Computed values

Crystal & Case & Theory & Remark & Result \\
\hline
amorphous In-Ga-Zn-O (In:Ga:Zn = 4:1:1) & Ga atom (bonded to 4 O; 2.37 Å from the defect) at an O vacancy holding two H (charge +2; as one H on metal and a hydroxyl; the missing O was bonded to 2 In, 1 Ga and 1 Zn; nearest metals In at 1.6 Å, Ga at 2.4 Å, In at 2.5 Å, Zn at 2.8 Å and In at 3.7 Å) & r2SCAN & such values missed their lab check; a learned potential made the glass & ⁷¹Ga quadrupolar coupling constant C_Q 13.9 MHz; EFG asymmetry parameter η 0.88 \\
a-GaZnO (Ga:Zn = 2:1) & Ga atom (bonded to 4 O; to 5 O without the defect; 3.67 Å from the defect) at interstitial H (charge +1; as a hydroxyl; nearest metals Ga at 2.4 Å, Ga at 2.5 Å, Zn at 2.8 Å, Zn at 2.9 Å and Zn at 3.3 Å) & r2SCAN & such values missed their lab check; a learned potential made the glass; includes a lasting rearrangement of the glass & ⁷¹Ga quadrupolar coupling constant C_Q 14.4 MHz; EFG asymmetry parameter η 0.75 \\
low-density amorphous InGaZnO4 (5.53 g/cm³) & Ga atom (bonded to 4 O at 1.82 to 1.87 Å) (the lower in coupling of 2 such), defect-free, melt-quenched sample 2 & HSE06 on r2SCAN geometries & such values missed their lab check; a learned potential made the glass; the sign means little, as η is near 1 & ⁷¹Ga quadrupolar coupling constant C_Q -19.5 MHz \\
amorphous In-Ga-Zn-O (In:Ga:Zn = 1:3:6) & Ga atom (bonded to 4 O; 2.92 Å from the defect) at an O vacancy holding one H (charge +1; as H on metal; the missing O was bonded to 1 In, 2 Ga and 1 Zn; nearest metals Ga at 1.8 Å, Zn at 1.9 Å, In at 2.6 Å, Ga at 2.9 Å and Ga at 3.3 Å) & LAK on r2SCAN geometries & such values missed their lab check; a learned potential made the glass; includes a lasting rearrangement of the glass & ⁷¹Ga quadrupolar coupling constant C_Q 20.3 MHz \\
amorphous In-Ga oxide (In:Ga = 3:1) & Ga atom (bonded to 5 O; 2.51 Å from the defect) at interstitial H (charge -1; as a hydroxyl; nearest metals Ga at 2.4 Å, Ga at 2.5 Å, In at 2.7 Å, Ga at 2.8 Å and In at 3.0 Å) & HSE06 on r2SCAN geometries & such values missed their lab check; a learned potential made the glass; it may ionize in a larger cell; metals trap two of the electrons, and in HSE06 such forms are almost never as stable as charge +1; includes a lasting rearrangement of the glass & ⁷¹Ga quadrupolar coupling constant C_Q 20.7 MHz \\
amorphous In-Ga oxide (In:Ga = 2:1) & Ga atom (bonded to 4 O; 3.80 Å from the defect) at an O vacancy holding two H (charge 0; as two H on metals; the missing O was bonded to 3 In and 1 Ga; nearest metals Ga at 1.9 Å, In at 2.2 Å, In at 2.3 Å, In at 2.5 Å and In at 3.4 Å) & HSE06 on r2SCAN geometries & such values missed their lab check; a learned potential made the glass & ⁷¹Ga quadrupolar coupling constant C_Q 20.4 MHz \\
a-GaZnO (Ga:Zn = 1:1) & Ga atom (bonded to 4 O; 3.14 Å from the defect) at an O vacancy (charge +2; the missing O was bonded to 2 Ga and 1 Zn; nearest metals Zn at 2.7 Å, Ga at 2.7 Å, Ga at 3.1 Å, Zn at 3.7 Å and Ga at 3.8 Å) & LAK on r2SCAN geometries & such values missed their lab check; a learned potential made the glass & ⁷¹Ga quadrupolar coupling constant C_Q 12.8 MHz \\
amorphous In-Ga-Zn-O (In:Ga:Zn = 1:3:2) & Ga atom (bonded to 4 O and 1 H; to 4 O without the defect; 1.96 Å from the defect) at an O vacancy holding one H (charge -1; as H on metal; the missing O was bonded to 2 Ga and 1 Zn; nearest metals Zn at 1.9 Å, Ga at 2.0 Å, Ga at 2.7 Å, Ga at 3.2 Å and In at 3.4 Å) & r2SCAN & such values missed their lab check; a learned potential made the glass; metals trap two of the electrons, and in HSE06 such forms are almost never as stable as charge +1 & ⁷¹Ga quadrupolar coupling constant C_Q -18.5 MHz; EFG asymmetry parameter η 0.63 \\
a-InGaO (In:Ga = 1:5) & Ga atom (bonded to 4 O; 3.39 Å from the defect) at interstitial H (charge +1; as a hydroxyl; nearest metals Ga at 2.3 Å, Ga at 2.4 Å, Ga at 2.5 Å, Ga at 2.8 Å and Ga at 3.4 Å) & LAK on r2SCAN geometries & such values missed their lab check; a learned potential made the glass; includes a lasting rearrangement of the glass & ⁷¹Ga quadrupolar coupling constant C_Q 16.8 MHz \\
amorphous form of Ga2O3 & Ga atom (bonded to 4 O; 3.88 Å from the defect) at interstitial H (charge -1; as a hydroxyl; nearest metals Ga at 2.2 Å, Ga at 2.7 Å, Ga at 3.0 Å, Ga at 3.2 Å and Ga at 3.3 Å) & LAK on r2SCAN geometries & such values missed their lab check; a learned potential made the glass; metals trap two of the electrons, and in HSE06 such forms are almost never as stable as charge +1; includes a lasting rearrangement of the glass & ⁷¹Ga quadrupolar coupling constant C_Q 14.2 MHz \\
amorphous In-Ga-Zn-O (In:Ga:Zn = 2:1:1) & Ga atom (bonded to 4 O; 3.66 Å from the defect) at interstitial H (charge +1; as a hydroxyl; nearest metals In at 2.4 Å, In at 2.5 Å, Ga at 2.6 Å, In at 2.8 Å and In at 3.0 Å) & LAK on r2SCAN geometries & such values missed their lab check; a learned potential made the glass & ⁷¹Ga quadrupolar coupling constant C_Q 21.6 MHz \\
amorphous In-Ga-Zn-O (In:Ga:Zn = 2:2:1) & Ga atom (bonded to 4 O; 3.90 Å from the defect) at interstitial H (charge -1; as H on metal; nearest metals In at 1.8 Å, In at 1.9 Å, Ga at 2.7 Å, Ga at 3.2 Å and In at 3.4 Å) & HSE06 on r2SCAN geometries & such values missed their lab check; a learned potential made the glass; usually not the lowest form at this charge & ⁷¹Ga quadrupolar coupling constant C_Q -20.0 MHz \\
amorphous In-Ga-Zn-O (In:Ga:Zn = 3:1:1) & Ga atom (bonded to 5 O at 1.81 to 2.02 Å), defect-free, melt-quenched sample 1 & HSE06 on r2SCAN geometries & such values missed their lab check; a learned potential made the glass & ⁷¹Ga quadrupolar coupling constant C_Q 13.4 MHz \\
amorphous In-Ga-Zn-O (In:Ga:Zn = 1:4:1) & Ga atom (bonded to 6 O; 3.43 Å from the defect) at interstitial H (charge -1; as a hydroxyl; nearest metals Ga at 2.4 Å, In at 2.4 Å, Ga at 2.6 Å, Ga at 2.7 Å and Ga at 3.3 Å) & LAK on r2SCAN geometries & such values missed their lab check; a learned potential made the glass; metals trap two of the electrons, and in HSE06 such forms are almost never as stable as charge +1; includes a lasting rearrangement of the glass & ⁷¹Ga quadrupolar coupling constant C_Q 14.2 MHz \\
amorphous In-Ga-Zn-O (In:Ga:Zn = 10:1:1) & Ga atom (bonded to 4 O; 3.15 Å from the defect) at interstitial H (charge -1; as H on metal; nearest metals In at 1.9 Å, In at 2.3 Å, In at 2.9 Å, Ga at 3.1 Å and Ga at 3.4 Å) & LAK on r2SCAN geometries & such values missed their lab check; a learned potential made the glass; usually not the lowest form at this charge & ⁷¹Ga quadrupolar coupling constant C_Q -15.1 MHz \\
amorphous In-Ga-Zn-O (In:Ga:Zn = 4:2:3) & Ga atom (bonded to 4 O; 3.26 Å from the defect) at an O vacancy (charge +2; the missing O was bonded to 2 In, 1 Ga and 1 Zn; nearest metals Zn at 2.0 Å, In at 2.2 Å, Ga at 2.3 Å, In at 2.6 Å and Zn at 3.1 Å) & LAK on r2SCAN geometries & such values missed their lab check; a learned potential made the glass & ⁷¹Ga quadrupolar coupling constant C_Q 20.5 MHz \\